Calculated properties

Calculations on AlSn3Ti2 (space group Amm2) with r²SCAN yield an unscreened Drude plasma frequency ħω_p of 2.92 eV, a smallest eigenvalue of the unscreened plasma frequency tensor of 2.24 eV, an energy of the lowest plasmon mode of 15.61 eV, a solar energy absorption of an opaque layer of 47 %, a T_vis of a 10 nm film of 19 % and a hyperbolic bandwidth of 0.00 eV.
With r2SCAN+rVV10, we obtain for AsI2Th2 (space group P-3m1) an unscreened Drude plasma frequency ħω_p of 3.10 eV, a smallest eigenvalue of the unscreened plasma frequency tensor of 0.39 eV, an energy of the lowest plasmon mode of 15.97 eV, a solar energy absorption of an opaque layer of 59 %, a T_vis of a 10 nm film of 60 % and a hyperbolic bandwidth of 0.94 eV.
With r²SCAN, we obtain for LaZr2 (space group Cmcm) an unscreened Drude plasma frequency ħω_p of 2.63 eV, a smallest eigenvalue of the unscreened plasma frequency tensor of 1.51 eV, an energy of the lowest plasmon mode of 11.95 eV, a localised surface plasmon Q factor (−ε1/ε2) for 633 nm light of 0.34, a solar energy absorption of an opaque layer of 33 % and a T_vis of a 10 nm film of 18 %.
With r²SCAN, we obtain for BaPdZn3 (space group Pm-3m) an unscreened Drude plasma frequency ħω_p of 3.15 eV, an energy of the lowest plasmon mode of 1.17 eV, a transparency window width above the plasmon energy of 0.00 eV, a solar energy absorption of an opaque layer of 50 %, a T_vis of a 10 nm film of 22 % and an average interband dielectric loss factor ε″ over the 800–2500 nm band of 15.
Calculations on Ca2Ni2Al3 (space group C2/m) with r²SCAN yield an unscreened Drude plasma frequency ħω_p of 4.12 eV, a smallest eigenvalue of the unscreened plasma frequency tensor of 3.08 eV, an energy of the lowest plasmon mode of 13.53 eV, a localised surface plasmon Q factor (−ε1/ε2) for 633 nm light of 0.19, a solar energy absorption of an opaque layer of 42 % and a T_vis of a 10 nm film of 32 %.
Calculations on CIn2Zr6 (space group P4/mmm) with r²SCAN yield an unscreened Drude plasma frequency ħω_p of 2.81 eV, an energy of the lowest plasmon mode of 15.98 eV, a solar energy absorption of an opaque layer of 46 %, a T_vis of a 10 nm film of 21 %, a hyperbolic bandwidth of 0.00 eV and an average interband dielectric loss factor ε″ over the 800–2500 nm band of 31.
With r2SCAN+rVV10, we obtain for La2RhAs2 (space group P63/mmc) an unscreened Drude plasma frequency ħω_p of 2.83 eV, a smallest eigenvalue of the unscreened plasma frequency tensor of 0.73 eV, an energy of the lowest plasmon mode of 13.28 eV, a solar energy absorption of an opaque layer of 57 %, a T_vis of a 10 nm film of 42 % and a hyperbolic bandwidth of 0.15 eV.
Calculations on GaZr2 (space group P6_3/mmc) with r²SCAN yield an unscreened Drude plasma frequency ħω_p of 4.14 eV, a smallest eigenvalue of the unscreened plasma frequency tensor of 3.37 eV, an energy of the lowest plasmon mode of 16.29 eV, a solar energy absorption of an opaque layer of 46 %, a T_vis of a 10 nm film of 22 % and a hyperbolic bandwidth of 0.00 eV.
Calculations on Au2GaZn8 (space group C2/m) with r²SCAN yield an unscreened Drude plasma frequency ħω_p of 7.72 eV, a smallest eigenvalue of the unscreened plasma frequency tensor of 6.45 eV, an energy of the lowest plasmon mode of 11.66 eV, a localised surface plasmon Q factor (−ε1/ε2) for 633 nm light of 1.4, a solar energy absorption of an opaque layer of 18 % and a T_vis of a 10 nm film of 17 %.
With r²SCAN, we obtain for CoPt3Sc4 (space group I4/mmm) an unscreened Drude plasma frequency ħω_p of 4.84 eV, a smallest eigenvalue of the unscreened plasma frequency tensor of 4.60 eV, an energy of the lowest plasmon mode of 12.61 eV, a localised surface plasmon Q factor (−ε1/ε2) for 633 nm light of 0.44, a solar energy absorption of an opaque layer of 41 % and a T_vis of a 10 nm film of 41 %.
Calculations on Y4RuIr (space group P21/c) with r²SCAN yield an unscreened Drude plasma frequency ħω_p of 2.37 eV, an energy of the lowest plasmon mode of 12.76 eV, a solar energy absorption of an opaque layer of 46 %, a T_vis of a 10 nm film of 27 %, a hyperbolic bandwidth of 0.00 eV and an average interband dielectric loss factor ε″ over the 800–2500 nm band of 34.
Calculations on Dy3Os (space group Pnma) with r²SCAN yield an unscreened Drude plasma frequency ħω_p of 2.11 eV, an energy of the lowest plasmon mode of 13.27 eV, a solar energy absorption of an opaque layer of 44 %, a T_vis of a 10 nm film of 22 %, a hyperbolic bandwidth of 0.00 eV and an average interband dielectric loss factor ε″ over the 800–2500 nm band of 38.
Calculations on Ag2CaSr5 (space group Immm) with r²SCAN yield an unscreened Drude plasma frequency ħω_p of 2.77 eV, a smallest eigenvalue of the unscreened plasma frequency tensor of 2.59 eV, an energy of the lowest plasmon mode of 4.66 eV, a transparency window width above the plasmon energy of 0.00 eV, a localised surface plasmon Q factor (−ε1/ε2) for 633 nm light of 1.2 and a solar energy absorption of an opaque layer of 31 %.
With r²SCAN, we obtain for Ge2Ir2Tb (space group P4/nmm) an unscreened Drude plasma frequency ħω_p of 4.01 eV, a smallest eigenvalue of the unscreened plasma frequency tensor of 2.23 eV, an energy of the lowest plasmon mode of 19.11 eV, a localised surface plasmon Q factor (−ε1/ε2) for 633 nm light of 0.07, a solar energy absorption of an opaque layer of 45 % and a T_vis of a 10 nm film of 29 %.
Calculations on Nb3Ni2Ta (space group Fmm2) with r²SCAN yield an unscreened Drude plasma frequency ħω_p of 3.79 eV, a smallest eigenvalue of the unscreened plasma frequency tensor of 3.44 eV, an energy of the lowest plasmon mode of 10.56 eV, a localised surface plasmon Q factor (−ε1/ε2) for 633 nm light of 0.22, a solar energy absorption of an opaque layer of 36 % and a T_vis of a 10 nm film of 18 %.
Calculations on Y2Pt3Zn (space group Fmmm) with r²SCAN yield an unscreened Drude plasma frequency ħω_p of 3.77 eV, a smallest eigenvalue of the unscreened plasma frequency tensor of 3.44 eV, an energy of the lowest plasmon mode of 12.19 eV, a solar energy absorption of an opaque layer of 43 %, a T_vis of a 10 nm film of 29 % and a hyperbolic bandwidth of 0.00 eV.